triclinic Ca₈In₃ (space group P1̄) by r2SCAN → mass per unit volume 3.01 g/cm3, cohesive energy 2.60 eV per atom, electronic density of states at the Fermi level N(EF) 0.32 per eV per atom
tetragonal V₄Ga₂N (space group I4₁/amd) by r2SCAN+rVV10 → mass per unit volume 6.74 g/cm3, energy above the convex hull of competing phases 71 meV atom⁻¹, cohesive energy 4.97 eV per atom, electronic density of states at the Fermi level N(EF) 0.47 per eV per atom
tetragonal Nb₅C₄ (space group I4/m) by r2SCAN → mass per unit volume 7.66 g/cm3, energy above the convex hull of competing phases 27 meV atom⁻¹, cohesive energy 7.62 eV per atom, electronic density of states at the Fermi level N(EF) 0.36 per eV per atom
tetragonal Hf₃Te₂ (space group I4/mmm) by rev-vdW-DF2 → mass per unit volume 10.71 g/cm3, energy above the convex hull of competing phases -14 meV atom⁻¹, electronic density of states at the Fermi level N(EF) 0.48 per eV per atom
tetragonal KMgSb (space group P4/nmm) by r2SCAN+rVV10 → mass per unit volume 3.27 g/cm3, energy above the convex hull of competing phases -128 meV atom⁻¹, cohesive energy 2.59 eV per atom
defect chalcopyrite HgGa2Se4 (space group I-4) by r2SCAN+rVV10 → mass per unit volume 6.10 g/cm3, energy above the convex hull of competing phases -28 meV atom⁻¹, cohesive energy 3.11 eV per atom [lab value: density 6.18 g/cm³ (defect chalcopyrite)]
1T-PtS₂ by r2SCAN+rVV10 → mass per unit volume 7.68 g/cm3, energy above the convex hull of competing phases -100 meV atom⁻¹, cohesive energy 4.51 eV per atom [lab value: density 7.85 g/cm³ (300 K), cohesive energy 4.25 eV per atom (heats of formation)]
hexagonal MgAl₅ (space group P6/mmm) by r2SCAN+rVV10 → mass per unit volume 2.39 g/cm3, energy above the convex hull of competing phases 141 meV atom⁻¹, cohesive energy 3.29 eV per atom, electronic density of states at the Fermi level N(EF) 0.40 per eV per atom
tetragonal SrBe₂As₂ (space group I4/mmm) by r2SCAN+rVV10 → mass per unit volume 4.63 g/cm3, energy above the convex hull of competing phases -93 meV atom⁻¹, cohesive energy 3.92 eV per atom
NaNiC2 (space group Amm2) by r2SCAN → mass per unit volume 3.47 g/cm3, energy above the convex hull of competing phases 315 meV atom⁻¹, cohesive energy 4.93 eV per atom, electronic density of states at the Fermi level N(EF) 0.48 per eV per atom
tetragonal Hg₄MnTe₄Se (space group I4̄) by r2SCAN+rVV10 → mass per unit volume 7.35 g/cm3, energy above the convex hull of competing phases 70 meV atom⁻¹, cohesive energy 2.16 eV per atom
Mo3Ge (space group P42/nbc) by r2SCAN → mass per unit volume 9.69 g/cm3, energy above the convex hull of competing phases 165 meV atom⁻¹, cohesive energy 5.18 eV per atom, electronic density of states at the Fermi level N(EF) 0.60 per eV per atom [lab value: Mo3Ge (cubic, Pm-3n): density 9.7 g/cm³]
Mg15Hf48ZnN16 (space group Fmm2) by r2SCAN → mass per unit volume 10.84 g/cm3, energy above the convex hull of competing phases 97 meV atom⁻¹, cohesive energy 5.87 eV per atom, electronic density of states at the Fermi level N(EF) 0.54 per eV per atom
monoclinic LaGaSe₂ (space group Pm) by r2SCAN+rVV10 → mass per unit volume 6.19 g/cm3, energy above the convex hull of competing phases 28 meV atom⁻¹, cohesive energy 4.78 eV per atom
monoclinic Pr₇InNb₈O₃₂ (space group C2) by r2SCAN → mass per unit volume 6.09 g/cm3, energy above the convex hull of competing phases 18 meV atom⁻¹
monoclinic Ba₂LaAg₅Se₆ (space group C2/m) by r2SCAN+rVV10 → mass per unit volume 6.52 g/cm3, energy above the convex hull of competing phases -9 meV atom⁻¹, cohesive energy 4.12 eV per atom
trigonal Y₂Ga₇ (space group P3̄m1) by r2SCAN → mass per unit volume 6.51 g/cm3, energy above the convex hull of competing phases 32 meV atom⁻¹, cohesive energy 3.62 eV per atom, electronic density of states at the Fermi level N(EF) 0.29 per eV per atom
WBe8Sn3Si4P16 (space group I-4) by r2SCAN → mass per unit volume 3.50 g/cm3, energy above the convex hull of competing phases 91 meV atom⁻¹, cohesive energy 4.08 eV per atom
hexagonal Th₆MnTl₂ (space group P6̄2m) by revTPSS → mass per unit volume 12.31 g/cm3, electronic density of states at the Fermi level N(EF) 0.87 per eV per atom
tetragonal TaFe₂B₂ (space group I4/mmm) by r2SCAN+rVV10 → mass per unit volume 10.59 g/cm3, energy above the convex hull of competing phases 54 meV atom⁻¹, cohesive energy 6.62 eV per atom, electronic density of states at the Fermi level N(EF) 0.40 per eV per atom
Sc4ZnGa3 (space group R-3m) by r2SCAN → mass per unit volume 5.08 g/cm3, energy above the convex hull of competing phases 31 meV atom⁻¹, cohesive energy 3.86 eV per atom, electronic density of states at the Fermi level N(EF) 0.45 per eV per atom
orthorhombic Au₃In₂₀CrSe₃₂ (space group Fmm2) by r2SCAN+rVV10 → mass per unit volume 5.76 g/cm3, energy above the convex hull of competing phases 43 meV atom⁻¹, cohesive energy 3.36 eV per atom, electronic density of states at the Fermi level N(EF) 0.05 per eV per atom
triclinic La₁₁Au₁₂Bi₁₆As (space group P1) by PBEsol → mass per unit volume 11.24 g/cm3, energy above the convex hull of competing phases 46 meV atom⁻¹
hexagonal Ni₅P₂ (space group P6₃cm) by r2SCAN → mass per unit volume 7.94 g/cm3, energy above the convex hull of competing phases 17 meV atom⁻¹, cohesive energy 4.75 eV per atom, electronic density of states at the Fermi level N(EF) 0.38 per eV per atom [lab value: Ni5P2 (phase not stated): density 7.28 g/cm³]